Ti3Mo (space group #71) by r²SCAN -> shear modulus G 53 GPa, Young's modulus 141 GPa
Mn2AlO2F3 (space group #7) by r2SCAN+U -> formation energy per atom -2.91 eV/atom
BaV3NS4 (space group #6) by r²SCAN (remark: the magnetic order is undecided) -> largest local moment 1.86 μB, magnetization 0.00 T, absolute value of the spin polarization at E_F 22 %, ferromagnetic stabilization energy relative to the lowest competing magnetic order -17 meV per magnetic atom
BiCoGaO6 (space group #1) by r2SCAN+U+rVV10 -> crystal density 6.09 g/cm^3, formation energy with respect to competing phases 113 meV atom⁻¹
Na3Os5Pb2 (space group #164) by r²SCAN -> formation energy per atom -0.03 eV/atom
MgCdZn2O4 (space group I-42m) by r²SCAN -> V/N 12.8 Å³ per atom
CaMn2Co5 (space group #129) by r²SCAN -> V/N 15.7 Å³ per atom
Co2ClF3 (space group P-1) by r2SCAN+U+rVV10 -> formation energy per atom -1.99 eV/atom
GaS2 (space group #115) by r2SCAN+rVV10 -> computed E_g (direct) 0.95 eV
Ta2ReSi (space group #86), ISPIN = 1 by r²SCAN -> V/N 15.9 Å³ per atom
Fe3IrCd (space group #2) by r²SCAN (remark: the magnetic order is undecided) -> magnetic moment per atom 1.90 μB/atom
GeSe3 (space group #12) by r2SCAN+rVV10 -> crystal density 4.39 g/cm^3, formation energy with respect to competing phases 154 meV atom⁻¹, E_coh 3.11 eV/atom; vs experiment: GeSe3 (amorphous): density = 4.355 g/cm³ (293 K)
CaW2O7 (space group #14), ISPIN = 1 by r²SCAN -> formation energy per atom -2.57 eV/atom
PdGeO4 (space group #109), (100) surface by r²SCAN -> specific surface energy 1.21 J/m2
CaNF (space group #10) by r²SCAN -> crystal density 2.67 g/cm^3, E_coh 4.91 eV/atom
ScRhP (space group #189) by r²SCAN -> shear modulus G 85 GPa, Young's modulus 219 GPa
HfSnF6 (space group #148) by r²SCAN -> formation energy per atom -3.40 eV/atom
Zn3Ge3N4 (space group P-3m1) by r²SCAN -> formation energy per atom 0.11 eV/atom
Ag3PdGaO4 (space group P21/m) by r²SCAN -> magnetic moment per atom 0.00 μB/atom
MgVSiO4 (space group Imma) by r²SCAN -> shear modulus G 116 GPa, Young's modulus 292 GPa
CrCoAl2 (space group #123), (102) surface by GGA-PBEsol -> specific surface energy 1.90 J/m2
Ta2N3 (space group #115) by r²SCAN -> crystal density 13.14 g/cm^3, E_coh 7.30 eV/atom, density of states at the Fermi energy 0.198 per eV per atom
Sr2Th4H13 (space group P3m1) by derived from the RPA on the volume (on r2SCAN's orbitals) -> ρ_RPA 7.38 g/cm^3
MgCoN (space group #131) by GGA-PBEsol -> shear modulus G 65 GPa, Young's modulus 166 GPa
MgNb (space group #12) by r²SCAN -> V/N 19.9 Å³ per atom
Li7Mn9Rh7O32 (space group #1) by r2SCAN+U -> shear modulus G 64 GPa, Young's modulus 166 GPa
LaCuSiTe4 (space group P4/nbm) by HSE06+D3 -> computed E_g (direct) 1.08 eV, crystal density 6.20 g/cm^3
LaTa5N4 (space group #12) by r²SCAN -> formation energy per atom -1.16 eV/atom
MnFe2Pt (space group #123) by r²SCAN -> K_0 159 GPa
Sc8Ti10N21 (space group #12) by r²SCAN -> formation energy per atom -1.87 eV/atom
K3Na2Sr3Nb4Mo4O24 (space group #215) by r²SCAN -> V/N 12.5 Å³ per atom
Ga3CrTe6 (space group #11) by HSE06+D3 -> magnetic moment per atom 0.30 μB/atom